Computed values

r2SCAN gives monoclinic ZrO$_2$ [P2$_1$/c] (baddeleyite structure, a < b < c, β = 99°, (011)[100] shear, all other stress components relaxed) (remark: on a k-mesh that may miss the band edges) a computed E$_g$ at 0% strain in shear of 4.14 eV, a computed E$_g$ at 1.4% strain in shear of 4.17 eV, a computed E$_g$ at 3.5% strain in shear of 4.24 eV, a computed E$_g$ at 7% strain in shear of 4.34 eV, a computed E$_g$ at 10.5% strain in shear of 4.28 eV and a computed E$_g$ at 12.2% strain in shear of 4.24 eV.